DFT results

monoclinic ZrO2 (P21/c, monoclinic), Mg at the Zr position neighboring Ge at the Zr position, ground-state structure at each charge state q / hybrid DFT (HSE06) (remark: the pair may not be bound; not checked against measurements) / lowest eigenvalue of the elastic dipole tensor in charge state -4, with the Fermi level at the VBM (positive for lattice expansion) 5.1 eV / middle eigenvalue of the elastic dipole tensor, charge state -4, EF at the valence band maximum (positive for lattice expansion) 7.9 eV / P1 in the -4 charge state for EF = Ev (elastic dipole principal values ordered P1 ≥ P2 ≥ P3, positive for dilatation of the crystal) 27.5 eV
α-Al2O3, interstitial Hf, ground-state configuration along the migration path / hybrid DFT (HSE06) (remark: not checked against measurements) / lowest eigenvalue of the elastic dipole tensor in charge state +2, with the Fermi level at the VBM (positive for lattice expansion) 36.2 eV / middle eigenvalue of the elastic dipole tensor, charge state +2, EF at the valence band maximum (positive for lattice expansion) 36.2 eV / P1 in the +2 charge state for EF = Ev (elastic dipole principal values ordered P1 ≥ P2 ≥ P3, positive for dilatation of the crystal) 63.0 eV
wurtzite GaN, interstitial Li neighboring Li at the Ga position, ground-state structure at each charge state q / DD-r2SCAN (remark: not checked against measurements) / minimum principal component of the elastic dipole tensor for q = 0 (positive = expansive) 4.3 eV / median of the three elastic dipole tensor eigenvalues for the defect with charge 0 (positive when the crystal tends to expand) 7.8 eV / largest principal value of the elastic dipole tensor in charge state 0 (positive for lattice expansion) 10.3 eV
c-Si, interstitial vanadium neighboring a substitutional Au atom, ground-state structure at each charge state q / hybrid DFT (HSE06) (remark: the spin is unsure) / lowest eigenvalue of the elastic dipole tensor in charge state +1, with the Fermi level at the VBM (positive for lattice expansion) 3.7 eV / middle eigenvalue of the elastic dipole tensor, charge state +1, EF at the valence band maximum (positive for lattice expansion) 3.7 eV / P1 in the +1 charge state for EF = Ev (elastic dipole principal values ordered P1 ≥ P2 ≥ P3, positive for dilatation of the crystal) 12.1 eV
zinc-blende GaAs, Zn at the Ga position neighboring an As-on-Ga antisite, ground-state structure at each charge state q / DFT (r2SCAN) / lowest eigenvalue of the elastic dipole tensor in charge state +1, with the Fermi level at the VBM (positive for lattice expansion) 1.7 eV / middle eigenvalue of the elastic dipole tensor, charge state +1, EF at the valence band maximum (positive for lattice expansion) 1.8 eV / P1 in the +1 charge state for EF = Ev (elastic dipole principal values ordered P1 ≥ P2 ≥ P3, positive for dilatation of the crystal) 1.8 eV